Relaxed structures from a DFT study of the etch step (*Ge)(*GeH)GeF2 + HF(g) + HF(g) → (*Ge)GeF3 + *GeH2 + HF(g) (HF breaking the Ge-Ge chain bond, with a second HF as the proton's relay; once the site has reacted with 1 HF) on Ge(110), with one H on each top Ge atom

They can include metastable forms, forms that only their symmetry keeps from distorting, and reference structures, such as a clean host or a free molecule. Many lattices were held, and may come from another functional. Learned potentials proposed many of the starting structures, and made any amorphous part.

A slab (4 F, 60 Ge and 26 H atoms), relaxed in r2SCAN+rVV10 with the first 24 atoms held:
90
Lattice="11.9997 0 0 0 11.3135 0 0 0 25" pbc="T T F"
H 2 0.518 6
H 6 0.518 6
H 10 0.518 6
H 0 3.724 6
H 4 3.724 6
H 8 3.724 6
H 2 6.175 6
H 6 6.175 6
H 10 6.175 6
H 0 9.381 6
H 4 9.381 6
H 8 9.381 6
Ge 2 1.414 7.253
Ge 6 1.414 7.253
Ge 10 1.414 7.253
Ge 0 2.828 7.253
Ge 4 2.828 7.253
Ge 8 2.828 7.253
Ge 2 7.071 7.253
Ge 6 7.071 7.253
Ge 10 7.071 7.253
Ge 0 8.485 7.253
Ge 4 8.485 7.253
Ge 8 8.485 7.253
Ge 9.996 0.006 9.24
Ge 0.005 4.236 9.238
Ge 4.005 4.24 9.244
Ge 8.001 4.244 9.24
Ge 2 5.659 9.238
Ge 6.002 5.658 9.236
Ge 10.008 5.653 9.234
Ge 4 9.903 9.237
Ge 8.004 9.899 9.244
Ge 11.991 9.908 9.233
Ge 1.999 11.31 9.238
Ge 6 11.312 9.24
Ge 2.003 1.396 11.242
Ge 6.004 1.404 11.247
Ge 0.007 2.814 11.229
Ge 3.994 2.818 11.243
Ge 8.003 2.815 11.23
Ge 1.978 7.112 11.207
Ge 6.006 7.082 11.222
Ge 10.01 7.059 11.232
Ge 3.998 8.494 11.234
Ge 8.019 8.478 11.242
Ge 11.986 8.524 11.243
Ge 10 1.399 11.252
Ge 0.017 4.23 13.21
Ge 7.971 4.226 13.221
Ge 3.95 4.302 13.18
Ge 5.979 5.649 13.197
Ge 10.006 5.61 13.204
Ge 1.965 5.718 13.191
Ge 6.018 11.239 13.203
Ge 2.032 0.024 13.271
Ge 9.986 0.018 13.278
Ge 8.034 9.835 13.281
Ge 0.002 9.938 13.255
Ge 3.997 9.874 13.256
Ge 0.03 2.827 15.198
Ge 10.032 7.001 15.183
Ge 1.97 7.111 15.202
Ge 5.985 7.057 15.175
Ge 3.993 8.459 15.243
Ge 11.969 8.479 15.201
Ge 6.428 1.036 15.349
Ge 2.047 1.465 15.253
Ge 10.028 1.469 15.255
Ge 8.038 2.89 15.266
Ge 3.676 3.261 15.347
Ge 8.035 8.361 15.253
H 5.069 3.038 15.965
F 7.492 11.196 16.149
H 3.034 4.342 16.243
F 5.025 0.698 16.351
H 0.037 3.761 16.434
H 5.957 6.101 16.423
H 10.089 6.095 16.438
H 2.066 0.598 16.528
H 10.067 0.596 16.523
H 8.007 3.849 16.467
H 1.918 6.217 16.462
H 4.027 9.364 16.492
H 11.932 9.354 16.478
H 8.088 9.098 16.596
H 5.871 4.989 17.568
F 6.923 2.034 18.12
H 6.507 2.864 18.245
F 5.806 4.418 18.312

A slab (4 F, 60 Ge and 26 H atoms), relaxed in r2SCAN+rVV10 with the first 24 atoms held:
90
Lattice="11.9997 0 0 0 11.3135 0 0 0 25" pbc="T T F"
H 2 0.518 6
H 6 0.518 6
H 10 0.518 6
H 0 3.724 6
H 4 3.724 6
H 8 3.724 6
H 2 6.175 6
H 6 6.175 6
H 10 6.175 6
H 0 9.381 6
H 4 9.381 6
H 8 9.381 6
Ge 2 1.414 7.253
Ge 6 1.414 7.253
Ge 10 1.414 7.253
Ge 0 2.828 7.253
Ge 4 2.828 7.253
Ge 8 2.828 7.253
Ge 2 7.071 7.253
Ge 6 7.071 7.253
Ge 10 7.071 7.253
Ge 0 8.485 7.253
Ge 4 8.485 7.253
Ge 8 8.485 7.253
Ge 0.001 4.238 9.235
Ge 4.008 4.235 9.239
Ge 7.994 4.234 9.24
Ge 2.004 5.655 9.232
Ge 6.001 5.659 9.239
Ge 9.997 5.655 9.233
Ge -0.001 9.92 9.218
Ge 4.006 9.901 9.246
Ge 7.993 9.9 9.247
Ge 2.008 11.309 9.231
Ge 9.991 11.308 9.229
Ge 5.999 0.007 9.273
Ge 2.001 1.376 11.244
Ge 9.997 1.375 11.24
Ge -0.001 2.786 11.204
Ge 3.984 2.81 11.235
Ge 8.012 2.807 11.233
Ge 1.983 7.117 11.189
Ge 6 7.076 11.233
Ge 10.018 7.113 11.193
Ge 0 8.535 11.213
Ge 5.997 1.411 11.32
Ge 4.005 8.502 11.255
Ge 7.997 8.499 11.254
Ge 3.95 4.323 13.137
Ge 8.044 4.306 13.145
Ge 1.94 5.683 13.137
Ge 10.05 5.68 13.142
Ge 11.995 4.217 13.159
Ge 6.005 5.654 13.212
Ge 3.979 9.83 13.335
Ge 8.025 9.829 13.328
Ge 0.001 9.89 13.254
Ge 6.006 11.229 13.313
Ge 2.01 11.296 13.266
Ge 9.99 11.293 13.259
H 5.039 2.307 15.134
Ge 1.94 1.435 15.221
Ge 10.034 1.429 15.214
Ge 11.986 2.839 15.161
Ge 3.69 3.083 15.19
Ge 8.3 3.087 15.209
Ge 1.957 6.988 15.17
Ge 6.006 6.983 15.237
Ge 10.043 6.994 15.171
Ge 0.002 8.426 15.205
H 6.938 2.366 15.29
Ge 3.974 8.312 15.267
Ge 8.03 8.325 15.269
Ge 5.949 0.724 15.72
F 4.518 11.153 16.225
F 7.332 11.126 16.306
H 11.983 3.758 16.406
H 3.729 3.96 16.449
H 8.38 4.007 16.428
H 1.891 6.03 16.383
H 6.01 6.019 16.44
H 10.107 6.048 16.393
H 1.947 0.626 16.53
H 10.025 0.606 16.515
H 0.002 9.311 16.473
H 3.876 9.049 16.608
H 8.137 9.074 16.604
F 5.902 1.677 17.244
H 5.973 3.193 17.695
F 6.01 4.119 17.872

A slab (4 F, 60 Ge and 26 H atoms), relaxed in r2SCAN+rVV10 with the first 24 atoms held:
90
Lattice="11.9997 0 0 0 11.3135 0 0 0 25" pbc="T T F"
H 2 0.518 6
H 6 0.518 6
H 10 0.518 6
H 0 3.724 6
H 4 3.724 6
H 8 3.724 6
H 2 6.175 6
H 6 6.175 6
H 10 6.175 6
H 0 9.381 6
H 4 9.381 6
H 8 9.381 6
Ge 2 1.414 7.253
Ge 6 1.414 7.253
Ge 10 1.414 7.253
Ge 0 2.828 7.253
Ge 4 2.828 7.253
Ge 8 2.828 7.253
Ge 2 7.071 7.253
Ge 6 7.071 7.253
Ge 10 7.071 7.253
Ge 0 8.485 7.253
Ge 4 8.485 7.253
Ge 8 8.485 7.253
Ge 6.001 0.003 9.25
Ge 9.993 0.005 9.238
Ge 0 4.236 9.236
Ge 4.002 4.24 9.236
Ge 7.997 4.238 9.247
Ge 1.998 5.658 9.237
Ge 6.001 5.659 9.239
Ge 10.002 5.653 9.235
Ge 4.006 9.901 9.238
Ge 8.002 9.899 9.246
Ge 11.989 9.91 9.23
Ge 2.001 11.305 9.232
Ge 2 1.392 11.233
Ge 0.004 2.808 11.223
Ge 3.988 2.818 11.227
Ge 8.004 2.815 11.249
Ge 1.978 7.12 11.197
Ge 6.013 7.078 11.23
Ge 10.004 7.061 11.231
Ge 4.006 8.492 11.235
Ge 11.981 8.521 11.234
Ge 6 1.409 11.268
Ge 9.998 1.391 11.254
Ge 8.014 8.489 11.251
Ge 3.94 4.332 13.131
Ge 2.019 0.001 13.248
Ge 0.019 4.236 13.195
Ge 7.974 4.23 13.241
Ge 10.006 5.616 13.206
Ge 1.953 5.73 13.178
Ge 5.982 5.662 13.216
Ge 6 11.236 13.235
Ge 9.994 0.008 13.281
Ge 8.03 9.835 13.305
Ge 3.984 9.856 13.27
Ge 11.998 9.912 13.256
Ge 2.049 1.448 15.212
Ge 10.083 1.461 15.249
Ge 0.063 2.843 15.186
Ge 3.749 3.165 15.225
Ge 5.99 7.015 15.231
Ge 10.03 6.998 15.192
Ge 1.98 7.084 15.208
Ge 4.007 8.427 15.248
Ge 11.98 8.457 15.212
Ge 8.125 2.911 15.302
Ge 8.02 8.342 15.263
Ge 6.498 1.072 15.357
H 5.211 2.712 15.5
F 7.617 11.229 16.108
H 0.076 3.763 16.431
H 3.432 4.159 16.357
H 1.941 6.145 16.435
H 10.092 6.078 16.436
H 2.088 0.599 16.501
H 10.153 0.597 16.522
H 8.074 3.811 16.54
H 5.951 6.069 16.451
H 4.005 9.346 16.49
H 11.949 9.347 16.478
F 5.261 0.647 16.623
H 8.083 9.087 16.602
H 4.682 1.432 17.772
F 5.878 4.013 17.983
H 5.275 3.34 18.258
F 4.328 2.034 18.43

A slab (4 F, 60 Ge and 26 H atoms), relaxed in r2SCAN+rVV10 with the first 24 atoms held:
90
Lattice="11.9997 0 0 0 11.3135 0 0 0 25" pbc="T T F"
H 2 0.518 6
H 6 0.518 6
H 10 0.518 6
H 0 3.724 6
H 4 3.724 6
H 8 3.724 6
H 2 6.175 6
H 6 6.175 6
H 10 6.175 6
H 0 9.381 6
H 4 9.381 6
H 8 9.381 6
Ge 2 1.414 7.253
Ge 6 1.414 7.253
Ge 10 1.414 7.253
Ge 0 2.828 7.253
Ge 4 2.828 7.253
Ge 8 2.828 7.253
Ge 2 7.071 7.253
Ge 6 7.071 7.253
Ge 10 7.071 7.253
Ge 0 8.485 7.253
Ge 4 8.485 7.253
Ge 8 8.485 7.253
Ge 6.001 0.002 9.248
Ge 9.993 0.006 9.239
Ge 0.001 4.237 9.236
Ge 4.002 4.242 9.236
Ge 7.998 4.238 9.245
Ge 1.997 5.659 9.237
Ge 6.002 5.658 9.238
Ge 10.002 5.653 9.234
Ge 4.006 9.9 9.238
Ge 8.002 9.898 9.247
Ge 11.988 9.909 9.23
Ge 2.001 11.304 9.231
Ge 2.003 1.393 11.23
Ge 0.006 2.808 11.224
Ge 3.99 2.821 11.228
Ge 8.006 2.817 11.246
Ge 1.977 7.12 11.197
Ge 6.015 7.076 11.23
Ge 10.003 7.06 11.23
Ge 4.008 8.489 11.234
Ge 11.979 8.519 11.233
Ge 6.002 1.412 11.261
Ge 9.999 1.393 11.255
Ge 8.015 8.491 11.253
Ge 3.939 4.333 13.137
Ge 0.02 4.233 13.198
Ge 7.979 4.22 13.244
Ge 10.006 5.612 13.202
Ge 1.952 5.731 13.178
Ge 5.987 5.654 13.214
Ge 5.999 11.245 13.23
Ge 2.017 11.308 13.24
Ge 9.992 0.016 13.287
Ge 8.028 9.84 13.306
Ge 3.987 9.859 13.265
Ge 11.992 9.913 13.253
Ge 2.052 1.434 15.208
Ge 0.071 2.839 15.19
Ge 3.762 3.141 15.221
Ge 5.995 7.021 15.22
Ge 10.037 6.994 15.188
Ge 1.985 7.093 15.204
Ge 4.013 8.434 15.244
Ge 11.98 8.459 15.21
Ge 6.506 1.086 15.347
Ge 10.092 1.458 15.271
Ge 8.138 2.91 15.312
Ge 8.03 8.343 15.264
H 5.232 2.704 15.481
F 7.611 11.187 16.037
H 0.101 3.761 16.433
H 3.462 4.123 16.372
H 5.952 6.079 16.447
H 10.099 6.074 16.432
H 1.953 6.151 16.43
H 2.095 0.583 16.495
H 10.154 0.584 16.534
H 8.052 3.847 16.52
H 11.945 9.349 16.476
H 4.02 9.35 16.49
H 8.089 9.07 16.614
F 5.311 0.699 16.658
H 5.939 0.076 17.946
F 8.091 1.75 18.255
H 7.584 1.002 18.531
F 6.433 11.173 18.732

A slab (4 F, 60 Ge and 26 H atoms), relaxed in r2SCAN+rVV10 with the first 24 atoms held:
90
Lattice="11.9997 0 0 0 11.3135 0 0 0 25" pbc="T T F"
H 2 0.518 6
H 6 0.518 6
H 10 0.518 6
H 0 3.724 6
H 4 3.724 6
H 8 3.724 6
H 2 6.175 6
H 6 6.175 6
H 10 6.175 6
H 0 9.381 6
H 4 9.381 6
H 8 9.381 6
Ge 2 1.414 7.253
Ge 6 1.414 7.253
Ge 10 1.414 7.253
Ge 0 2.828 7.253
Ge 4 2.828 7.253
Ge 8 2.828 7.253
Ge 2 7.071 7.253
Ge 6 7.071 7.253
Ge 10 7.071 7.253
Ge 0 8.485 7.253
Ge 4 8.485 7.253
Ge 8 8.485 7.253
Ge 9.995 0.006 9.24
Ge 0.002 4.235 9.235
Ge 4.001 4.24 9.246
Ge 7.999 4.242 9.243
Ge 1.996 5.657 9.237
Ge 6 5.657 9.237
Ge 10.006 5.652 9.233
Ge 4.002 9.901 9.236
Ge 8.003 9.898 9.244
Ge 11.991 9.908 9.234
Ge 2.001 11.309 9.237
Ge 6 11.312 9.238
Ge 2.005 1.398 11.24
Ge 6.005 1.409 11.242
Ge 0.006 2.811 11.224
Ge 3.995 2.822 11.248
Ge 8.002 2.824 11.244
Ge 1.973 7.108 11.205
Ge 6.005 7.077 11.225
Ge 10.009 7.056 11.23
Ge 3.995 8.485 11.227
Ge 8.017 8.475 11.238
Ge 11.982 8.523 11.243
Ge 9.996 1.402 11.252
Ge 0.018 4.241 13.197
Ge 7.968 4.238 13.239
Ge 3.958 4.305 13.19
Ge 10.004 5.618 13.21
Ge 1.971 5.72 13.193
Ge 5.979 5.668 13.215
Ge 3.988 9.858 13.249
Ge 6.01 11.216 13.176
Ge 2.032 0.015 13.26
Ge 9.98 0.02 13.279
Ge 8.036 9.824 13.28
Ge 11.995 9.939 13.256
Ge 0.039 2.787 15.148
Ge 2.074 1.45 15.245
Ge 5.987 7.038 15.221
Ge 10.031 7.008 15.19
Ge 1.975 7.124 15.197
Ge 4.009 8.456 15.242
Ge 11.968 8.482 15.205
Ge 6.432 1.034 15.296
Ge 10.009 1.47 15.261
Ge 8.024 2.903 15.287
Ge 8.024 8.356 15.255
Ge 3.67 3.276 15.364
H 5.036 3.094 16.043
F 7.504 11.217 16.13
H 2.946 4.336 16.223
F 5.079 0.756 16.388
H 0.066 3.733 16.395
H 5.952 6.093 16.447
H 10.083 6.088 16.432
H 2.058 0.582 16.52
H 10.083 0.597 16.528
H 7.937 3.786 16.536
H 1.926 6.227 16.455
H 4.013 9.38 16.479
H 11.936 9.362 16.478
H 8.098 9.116 16.584
H 0.284 4.739 17.556
F 0.088 5.225 18.339
F 9.634 4.306 18.412
H 10.47 4.704 18.55

A slab (4 F, 60 Ge and 26 H atoms), relaxed in r2SCAN+rVV10 with the first 24 atoms held:
90
Lattice="11.9997 0 0 0 11.3135 0 0 0 25" pbc="T T F"
H 2 0.518 6
H 6 0.518 6
H 10 0.518 6
H 0 3.724 6
H 4 3.724 6
H 8 3.724 6
H 2 6.175 6
H 6 6.175 6
H 10 6.175 6
H 0 9.381 6
H 4 9.381 6
H 8 9.381 6
Ge 2 1.414 7.253
Ge 6 1.414 7.253
Ge 10 1.414 7.253
Ge 0 2.828 7.253
Ge 4 2.828 7.253
Ge 8 2.828 7.253
Ge 2 7.071 7.253
Ge 6 7.071 7.253
Ge 10 7.071 7.253
Ge 0 8.485 7.253
Ge 4 8.485 7.253
Ge 8 8.485 7.253
Ge 5.999 -0.001 9.241
Ge 9.995 0.006 9.239
Ge 0.003 4.234 9.237
Ge 4.003 4.24 9.245
Ge 7.998 4.241 9.244
Ge 10.007 5.65 9.23
Ge 1.997 5.657 9.238
Ge 6 5.658 9.237
Ge 4.001 9.9 9.237
Ge 8.003 9.899 9.245
Ge 11.991 9.908 9.232
Ge 2.001 11.308 9.236
Ge 2.007 1.4 11.236
Ge 6.003 1.406 11.25
Ge 0.006 2.81 11.228
Ge 3.996 2.824 11.247
Ge 8.001 2.819 11.244
Ge 1.976 7.106 11.208
Ge 6.005 7.077 11.227
Ge 10.009 7.059 11.223
Ge 3.996 8.487 11.232
Ge 8.016 8.475 11.24
Ge 11.987 8.522 11.241
Ge 9.996 1.399 11.252
Ge 0.024 4.223 13.211
Ge 7.96 4.232 13.238
Ge 3.957 4.304 13.19
Ge 10.009 5.595 13.185
Ge 1.967 5.715 13.195
Ge 5.976 5.669 13.218
Ge 0.005 9.948 13.245
Ge 6.006 11.215 13.193
Ge 2.034 0.033 13.266
Ge 9.983 0.014 13.275
Ge 8.035 9.823 13.285
Ge 3.979 9.86 13.256
Ge 10.038 7.038 15.124
Ge 0.033 2.817 15.197
Ge 5.979 7.025 15.234
Ge 1.978 7.112 15.205
Ge 4.007 8.453 15.246
Ge 11.988 8.493 15.191
Ge 6.438 1.024 15.323
Ge 2.062 1.468 15.253
Ge 10.029 1.462 15.25
Ge 8.039 2.882 15.278
Ge 8.011 8.35 15.264
Ge 3.686 3.273 15.363
H 5.068 3.073 16.004
H 3.001 4.346 16.236
F 7.507 11.205 16.155
F 5.094 0.757 16.426
H 0.034 3.755 16.433
H 10.147 6.103 16.379
H 2.072 0.583 16.516
H 10.082 0.583 16.515
H 7.956 3.775 16.523
H 5.941 6.082 16.454
H 1.898 6.218 16.462
H 4.01 9.376 16.484
H 11.921 9.36 16.471
H 8.122 9.096 16.598
H 10.137 5.28 17.661
F 9.936 4.815 18.456
F 7.362 5.294 18.476
H 8.261 5.077 18.619

A slab (3 F, 60 Ge and 25 H atoms), relaxed in r2SCAN+rVV10 with the first 24 atoms held:
88
Lattice="11.9997 0 0 0 11.3135 0 0 0 25" pbc="T T F"
H 2 0.518 6
H 6 0.518 6
H 10 0.518 6
H 0 3.724 6
H 4 3.724 6
H 8 3.724 6
H 2 6.175 6
H 6 6.175 6
H 10 6.175 6
H 0 9.381 6
H 4 9.381 6
H 8 9.381 6
Ge 2 1.414 7.253
Ge 6 1.414 7.253
Ge 10 1.414 7.253
Ge 0 2.828 7.253
Ge 4 2.828 7.253
Ge 8 2.828 7.253
Ge 2 7.071 7.253
Ge 6 7.071 7.253
Ge 10 7.071 7.253
Ge 0 8.485 7.253
Ge 4 8.485 7.253
Ge 8 8.485 7.253
Ge 9.988 0.005 9.231
Ge 0 4.232 9.231
Ge 4.011 4.234 9.236
Ge 2 5.649 9.224
Ge 10 5.644 9.227
Ge 6.003 5.66 9.241
Ge 4.005 9.903 9.242
Ge 7.997 9.906 9.24
Ge 11.992 9.925 9.218
Ge 2.007 11.31 9.228
Ge 5.998 0.013 9.293
Ge 7.991 4.229 9.253
Ge 2.013 1.394 11.228
Ge 9.993 1.385 11.245
Ge -0.001 2.786 11.199
Ge 3.99 2.842 11.25
Ge 1.968 7.12 11.171
Ge 6.011 7.077 11.234
Ge 10.027 7.083 11.196
Ge 4.002 8.481 11.228
Ge 8.019 8.476 11.22
Ge 11.988 8.543 11.213
Ge 8.013 2.828 11.276
Ge 6.001 1.428 11.358
Ge 3.931 4.369 13.144
Ge 1.918 5.694 13.113
Ge 2.014 0.008 13.246
Ge 11.997 4.214 13.152
Ge 8.012 4.291 13.228
Ge 5.992 5.686 13.234
Ge 10.032 5.656 13.16
Ge 0.003 9.919 13.246
Ge 9.993 0.015 13.278
Ge 3.943 9.806 13.29
Ge 8.078 9.786 13.287
Ge 6.023 11.121 13.296
H 5.217 2.185 14.71
Ge 3.941 2.959 15.083
Ge 1.925 6.983 15.143
Ge 2.042 1.471 15.194
Ge 10.048 1.479 15.239
Ge 0.048 2.841 15.151
Ge 10.068 7.007 15.168
Ge 0.005 8.457 15.192
Ge 5.985 7.054 15.259
Ge 3.907 8.348 15.26
Ge 8.061 8.342 15.269
Ge 8.297 3.16 15.356
Ge 6.119 0.192 15.798
H 6.931 2.713 15.873
H 8.79 4.228 16.344
H 4.191 3.727 16.389
H 0.05 3.775 16.386
H 1.864 6.02 16.354
H 10.174 6.095 16.411
H 2.069 0.615 16.478
H 10.153 0.616 16.51
H 5.987 6.078 16.461
H 3.643 9.211 16.505
H 8.238 9.228 16.513
H 0.015 9.331 16.469
F 5.87 9.903 16.463
F 7.643 0.447 16.608
F 5.018 1.009 16.875

A slab (3 F, 60 Ge and 25 H atoms), relaxed in r2SCAN+rVV10 with the first 24 atoms held:
88
Lattice="11.9997 0 0 0 11.3135 0 0 0 25" pbc="T T F"
H 2 0.518 6
H 6 0.518 6
H 10 0.518 6
H 0 3.724 6
H 4 3.724 6
H 8 3.724 6
H 2 6.175 6
H 6 6.175 6
H 10 6.175 6
H 0 9.381 6
H 4 9.381 6
H 8 9.381 6
Ge 2 1.414 7.253
Ge 6 1.414 7.253
Ge 10 1.414 7.253
Ge 0 2.828 7.253
Ge 4 2.828 7.253
Ge 8 2.828 7.253
Ge 2 7.071 7.253
Ge 6 7.071 7.253
Ge 10 7.071 7.253
Ge 0 8.485 7.253
Ge 4 8.485 7.253
Ge 8 8.485 7.253
Ge 9.99 0.005 9.233
Ge 0 4.232 9.232
Ge 4.011 4.239 9.234
Ge 1.998 5.65 9.225
Ge 10 5.647 9.23
Ge 6.005 5.66 9.241
Ge 4.006 9.903 9.24
Ge 7.999 9.905 9.24
Ge 11.994 9.923 9.219
Ge 2.007 11.31 9.227
Ge 6.002 0.01 9.289
Ge 7.992 4.228 9.255
Ge 2.011 1.396 11.226
Ge 9.991 1.388 11.246
Ge 3.989 2.841 11.244
Ge 11.997 2.788 11.202
Ge 1.966 7.113 11.176
Ge 6.012 7.075 11.234
Ge 10.026 7.086 11.201
Ge 4 8.474 11.222
Ge 8.016 8.48 11.225
Ge 11.99 8.541 11.216
Ge 5.997 1.43 11.349
Ge 8.011 2.829 11.281
Ge 3.941 4.36 13.144
Ge 1.921 5.684 13.12
Ge 2.02 0.006 13.24
Ge 11.994 4.209 13.16
Ge 8.013 4.292 13.233
Ge 5.996 5.686 13.235
Ge 10.034 5.657 13.164
Ge 0.003 9.928 13.243
Ge 9.988 0.021 13.279
Ge 3.939 9.793 13.282
Ge 8.071 9.796 13.29
Ge 6.007 11.127 13.286
H 5.271 2.293 14.905
Ge 3.921 3 15.124
Ge 1.926 6.985 15.144
Ge 2.055 1.462 15.193
Ge 10.036 1.481 15.244
Ge 0.052 2.824 15.154
Ge 10.075 7.02 15.165
Ge 0.011 8.468 15.186
Ge 5.994 7.053 15.259
Ge 3.914 8.342 15.259
Ge 8.065 8.351 15.269
Ge 8.326 3.204 15.382
Ge 6.054 0.216 15.779
H 6.981 2.845 16.009
H 8.931 4.286 16.287
H 0.06 3.758 16.389
H 4.025 3.834 16.412
H 1.855 6.03 16.359
H 10.187 6.117 16.414
F 5.903 9.9 16.404
H 2.076 0.603 16.474
H 10.127 0.611 16.512
H 5.996 6.075 16.46
H 3.657 9.212 16.502
H 8.248 9.234 16.515
H 0.026 9.339 16.464
F 7.577 0.528 16.567
F 4.932 0.932 16.904

A slab (3 F, 60 Ge and 25 H atoms), relaxed in r2SCAN+rVV10 with the first 24 atoms held:
88
Lattice="11.9997 0 0 0 11.3135 0 0 0 25" pbc="T T F"
H 2 0.518 6
H 6 0.518 6
H 10 0.518 6
H 0 3.724 6
H 4 3.724 6
H 8 3.724 6
H 2 6.175 6
H 6 6.175 6
H 10 6.175 6
H 0 9.381 6
H 4 9.381 6
H 8 9.381 6
Ge 2 1.414 7.253
Ge 6 1.414 7.253
Ge 10 1.414 7.253
Ge 0 2.828 7.253
Ge 4 2.828 7.253
Ge 8 2.828 7.253
Ge 2 7.071 7.253
Ge 6 7.071 7.253
Ge 10 7.071 7.253
Ge 0 8.485 7.253
Ge 4 8.485 7.253
Ge 8 8.485 7.253
Ge 2.014 0.002 9.232
Ge 0.001 4.231 9.231
Ge 7.989 4.236 9.235
Ge 2 5.644 9.228
Ge 10.001 5.648 9.223
Ge 5.997 5.662 9.244
Ge 0.008 9.923 9.219
Ge 4.005 9.903 9.241
Ge 7.996 9.904 9.242
Ge 9.994 11.311 9.229
Ge 6.002 0.01 9.288
Ge 4.01 4.229 9.253
Ge 2.014 1.382 11.248
Ge 9.993 1.394 11.229
Ge 0.009 2.785 11.201
Ge 8.014 2.838 11.245
Ge 1.973 7.079 11.203
Ge 5.987 7.078 11.239
Ge 10.032 7.118 11.169
Ge 0.011 8.54 11.215
Ge 3.979 8.478 11.227
Ge 7.998 8.479 11.228
Ge 6.005 1.425 11.347
Ge 3.992 2.826 11.275
Ge 8.07 4.367 13.136
Ge 10.085 5.689 13.109
Ge 9.983 0.006 13.244
Ge 0.006 4.21 13.157
Ge 3.996 4.281 13.236
Ge 1.975 5.648 13.167
Ge 6.012 5.683 13.236
Ge 11.996 9.919 13.247
Ge 2.007 0.013 13.285
Ge 3.929 9.792 13.294
Ge 8.061 9.797 13.292
Ge 5.989 11.125 13.29
H 6.752 2.245 14.765
Ge 8.051 2.984 15.091
Ge 10.081 6.975 15.141
Ge 1.931 1.476 15.247
Ge 9.929 1.471 15.19
Ge 11.929 2.834 15.155
Ge 1.941 7.007 15.171
Ge 0 8.453 15.19
Ge 6.024 7.047 15.263
Ge 3.952 8.339 15.272
Ge 8.101 8.34 15.265
Ge 3.675 3.167 15.375
Ge 5.887 0.209 15.786
H 5.028 2.741 15.959
H 3.139 4.259 16.324
H 10.146 6.009 16.35
H 7.858 3.773 16.387
H 11.927 3.77 16.388
H 1.831 6.105 16.42
F 4.325 0.417 16.533
H 1.821 0.614 16.518
H 9.896 0.616 16.474
H 6.018 6.068 16.463
H 3.783 9.212 16.526
H 8.368 9.197 16.514
H 11.988 9.324 16.468
F 6.156 9.925 16.453
F 6.918 1.051 16.914

A slab (3 F, 60 Ge and 25 H atoms), relaxed in r2SCAN+rVV10 with the first 24 atoms held:
88
Lattice="11.9997 0 0 0 11.3135 0 0 0 25" pbc="T T F"
H 2 0.518 6
H 6 0.518 6
H 10 0.518 6
H 0 3.724 6
H 4 3.724 6
H 8 3.724 6
H 2 6.175 6
H 6 6.175 6
H 10 6.175 6
H 0 9.381 6
H 4 9.381 6
H 8 9.381 6
Ge 2 1.414 7.253
Ge 6 1.414 7.253
Ge 10 1.414 7.253
Ge 0 2.828 7.253
Ge 4 2.828 7.253
Ge 8 2.828 7.253
Ge 2 7.071 7.253
Ge 6 7.071 7.253
Ge 10 7.071 7.253
Ge 0 8.485 7.253
Ge 4 8.485 7.253
Ge 8 8.485 7.253
Ge 0.001 4.232 9.236
Ge 4.007 4.232 9.242
Ge 7.991 4.234 9.24
Ge 10 5.649 9.226
Ge 2.002 5.651 9.229
Ge 5.998 5.661 9.241
Ge 0.001 9.926 9.214
Ge 4.01 9.901 9.248
Ge 7.992 9.903 9.246
Ge 2.012 11.309 9.229
Ge 9.99 11.31 9.23
Ge 6.001 0.014 9.281
Ge 2.008 1.374 11.245
Ge 9.995 1.376 11.244
Ge 0.003 2.781 11.206
Ge 3.99 2.81 11.239
Ge 8.013 2.813 11.238
Ge 1.979 7.119 11.179
Ge 6.001 7.083 11.231
Ge 10.026 7.117 11.175
Ge 0.002 8.544 11.208
Ge 6.004 1.406 11.344
Ge 4 8.502 11.259
Ge 8.005 8.497 11.251
Ge 3.943 4.329 13.136
Ge 8.066 4.336 13.131
Ge 1.941 5.692 13.129
Ge 10.069 5.695 13.125
Ge 0.004 4.219 13.156
Ge 6.002 5.652 13.203
Ge 3.977 9.829 13.335
Ge 8.035 9.819 13.328
Ge 0.003 9.896 13.256
Ge 6.011 11.205 13.34
Ge 2.012 11.303 13.274
Ge 9.993 11.301 13.271
H 6.964 2.243 14.948
H 5.028 2.2 14.954
Ge 1.947 1.45 15.229
Ge 10.04 1.455 15.222
Ge 11.995 2.856 15.168
Ge 3.746 3.042 15.164
Ge 8.253 3.057 15.16
Ge 1.953 6.987 15.166
Ge 5.998 6.988 15.225
Ge 10.049 6.985 15.165
Ge 0 8.428 15.206
Ge 3.964 8.32 15.274
Ge 8.035 8.314 15.271
Ge 6.014 0.707 15.739
F 4.618 11.14 16.343
F 7.419 11.151 16.335
H 11.995 3.784 16.407
H 3.92 3.867 16.448
H 8.092 3.882 16.438
H 1.885 6.016 16.37
H 5.997 6.021 16.434
H 10.121 6.011 16.366
H 1.967 0.629 16.531
H 10.025 0.641 16.528
H 0.003 9.313 16.475
H 3.869 9.063 16.612
H 8.128 9.062 16.606
F 6.015 1.854 17.068
